atomic Cl adsorbed on Co/Si-terminated CoSi(100) precovered with 8.5 Cl per nm², 1.17 nm² cell by r²SCAN+rVV10//rev-vdW-DF2 (remark: the same calculation in rev-vdW-DF2 missed its lab check on clean surfaces; the surface itself rearranges; the layer rearranges into a higher form than its reference, and a lower one may exist; the slab's lower magnetic state isn't used) -> adsorption energy (negative if bound) -1.99 eV, change in adsorption energy from the clean surface (positive if weaker) 1.56 eV
SiH2Cl2 adsorbed on amorphous Al2O3 with 7.2 F per nm², coverage 0.90 per nm², intact by RPBE-D3//r²SCAN+rVV10 (remark: not checked against measurements; one small patch, and a learned potential made the glass; the surface is metastable, as it has a lower form) -> adsorption energy (negative if bound) -0.62 eV
RuCp2 adsorbed on bare monoclinic HfO2(001), non-dissociative adsorption, θ = 0.95 nm⁻² by RPBE-D3//r²SCAN+rVV10 (remark: not checked against measurements; the surface is metastable, as it has a lower form; a bond of the surface opens) -> adsorption energy (negative if bound) -0.89 eV
NH3 adsorbed on Rh(111) precovered with 7.9 NH per nm², 1.01 nm² cell by r²SCAN+rVV10//rev-vdW-DF2 (remark: the same calculation in rev-vdW-DF2 missed its lab check on clean surfaces; the slab's lower magnetic state isn't used) -> adsorption energy (negative if bound) -0.37 eV